Simulation summary

| formula | case | method | remark | result |
|---|---|---|---|---|
| 3C-gallium phosphide | interstitial zinc (Znᵢ) diffusion, path: the lowest for long-range travel, charge +2 | r2SCAN | not checked against measurements | migration energy barrier 0.63 eV; ΔV_m (> 0 if the migration barrier rises under compression) -0.6 Å3; biaxial strain sensitivity of the activation energy for migration, (001) plane, tension positive 4 meV/%; min. dE_m/dε over orientations (uniaxial stress ∥ [110], tensile ε > 0) -6 meV/%; (∂E_m/∂ε)_max over orientations, uniaxial stress along [110], tension positive 10 meV/% |
| (101) surface of α-cristobalite SiO₂ with a single-silanol density of 4.9 nm⁻² | Cl atom (in Cl2HOV; bonded to V; one of 2 alike) of the adsorbed product of the step O-VCl3* + H2O + H2O → O-VCl2(OH)* + HCl + H2O (earlier: VCl4 binds at O-H and loses Cl as HCl), coverage 0.61 per nm² | r²SCAN ΔSCF on r²SCAN+rVV10 geometries | not checked against measurements; the product may have lower forms | Cl 2p3/2 binding energy minus that of Cl bonded to H in gaseous HCl -2.91 eV; initial-state term of ΔE_B(Cl 2p3/2) relative to Cl attached to H in HCl gas -0.58 eV; screening contribution to the Cl 2p3/2 binding energy shift with respect to Cl bound to H in gaseous HCl -2.33 eV |